DFT results

## gaseous MgH⁺, singlet, cation of: magnesium monohydride
ωB97X-D3(BJ) results
zero-point energy correction: 0.110 eV
harmonic frequency: 1777 cm⁻¹

## gaseous NbF5(NH3)⁻, doublet, anion of: amminepentafluoroniobium
ωB97X-D3(BJ) results
zero-point energy correction: 1.295 eV

## gaseous ZrF(NMe2)⁺, doublet, cation of: (dimethylamido)fluorozirconium
ωB97X-D3(BJ) results
zero-point energy correction: 2.278 eV

## gaseous TaH2Cl⁻, quartet, anion of: chlorodihydridotantalum
ωB97X-D3(BJ) results
remark: a ground state's spin is unsure
zero-point energy correction: 0.279 eV

## gaseous Ca(O2CH)2, name: bis(formato)calcium
ωB97X-D3(BJ) results
zero-point energy correction: 1.276 eV

## gaseous NHCl⁻, singlet, anion of: chlorohydridonitrogen
ωB97X-D3(BJ) results
zero-point energy correction: 0.323 eV

## gaseous Si(nPr)Cl3⁺, doublet, cation of: trichloro(propyl)silane
ωB97X-D3(BJ) results
zero-point energy correction: 2.662 eV

## gaseous mmp⁻, singlet, anion of: 1-methoxy-2-methyl-2-propoxyl radical
ωB97X-D3(BJ) results
zero-point energy correction: 4.221 eV

## gaseous furan
ωB97X-D3(BJ) results
zero-point energy correction: 1.926 eV

## gaseous TiH3, name: titanium trihydride
ωB97X-D3(BJ) results
zero-point energy correction: 0.405 eV

## gaseous Si(O)H2⁺, doublet, cation of: dihydridooxosilicon
ωB97X-D3(BJ) results
remark: the ion is at best metastable
zero-point energy correction: 0.479 eV

## gaseous MoO2(NH2)2⁻, doublet, anion of: diamidodioxomolybdenum
ωB97X-D3(BJ) results
zero-point energy correction: 1.519 eV

## gaseous SeHPh, name: hydrido(phenyl)selenium
ωB97X-D3(BJ) results
zero-point energy correction: 2.701 eV

## gaseous SiHBr2I⁻, doublet, anion of: dibromoiodosilane
ωB97X-D3(BJ) results
zero-point energy correction: 0.299 eV
lowest harmonic frequency: 52 cm⁻¹
harmonic wavenumber of the highest-frequency mode: 2189 cm⁻¹

## gaseous SiH(NSi2H6), name: (disilylamido)hydridosilicon
ωB97X-D3(BJ) results
zero-point energy correction: 1.787 eV

## gaseous IrCp(CO)(PH3)⁻, doublet, anion of: carbonyl(cyclopentadienyl)(phosphine)iridium
ωB97X-D3(BJ) results
remark: the ion is at best metastable
zero-point energy correction: 3.199 eV

## gaseous HfCl(NH3)⁺, singlet, cation of: amminechlorohafnium
ωB97X-D3(BJ) results
zero-point energy correction: 1.059 eV
lowest harmonic frequency: 38 cm⁻¹
harmonic wavenumber of the highest-frequency mode: 3525 cm⁻¹

## gaseous BH2(SiH3), name: (silyl)borane
ωB97X-D3(BJ) results
zero-point energy correction: 1.196 eV
lowest harmonic frequency: 81 cm⁻¹
harmonic wavenumber of the highest-frequency mode: 2681 cm⁻¹

## gaseous InCl(OtBu), name: (tert-butoxo)chloroindium
ωB97X-D3(BJ) results
zero-point energy correction: 3.443 eV

## gaseous ZrOCl⁻, singlet, anion of: chlorooxozirconium
ωB97X-D3(BJ) results
zero-point energy correction: 0.088 eV

## gaseous FeCp(SiH3)(CO), name: carbonyl(cyclopentadienyl)(silyl)iron
ωB97X-D3(BJ) results
zero-point energy correction: 3.231 eV

## gaseous InHMe2, name: hydridodimethylindium
ωB97X-D3(BJ) results
zero-point energy correction: 2.086 eV

## gaseous BH(OMe), name: hydrido(methoxo)boron
ωB97X-D3(BJ) results
zero-point energy correction: 1.440 eV
lowest harmonic frequency: 125 cm⁻¹
harmonic wavenumber of the highest-frequency mode: 3161 cm⁻¹

## gaseous SiH2(NMe2)⁻, singlet, anion of: (dimethylamido)dihydridosilicon
ωB97X-D3(BJ) results
zero-point energy correction: 2.612 eV

## gaseous RuCp(CO)2⁺, singlet, cation of: dicarbonyl(cyclopentadienyl)ruthenium
ωB97X-D3(BJ) results
zero-point energy correction: 2.810 eV

## gaseous c-C5F8⁻, doublet, anion of: octafluorocyclopentene
ωB97X-D3(BJ) results
zero-point energy correction: 1.374 eV

## gaseous Pt(CO)2(NCMe)⁻, doublet, in loosely held pieces, anion of: (acetonitrile)dicarbonylplatinum
ωB97X-D3(BJ) results
zero-point energy correction: 1.665 eV

## gaseous ZnCl(OPh)⁻, doublet, anion of: chloro(phenoxo)zinc
ωB97X-D3(BJ) results
zero-point energy correction: 2.580 eV

## gaseous W(CO)5(N2), name: pentacarbonyl(dinitrogen)tungsten
ωB97X-D3(BJ) results
zero-point energy correction: 1.353 eV

## gaseous InMe(NiPr2)⁻, singlet, anion of: (diisopropylamido)(methyl)indium
ωB97X-D3(BJ) results
zero-point energy correction: 6.194 eV

## gaseous HfCl4(OMe2)⁺, doublet, cation of: tetrachloro(dimethyl ether)hafnium
ωB97X-D3(BJ) results
zero-point energy correction: 2.375 eV

## gaseous CH3, name: methyl radical
ωB97X-D3(BJ) results
zero-point energy correction: 0.813 eV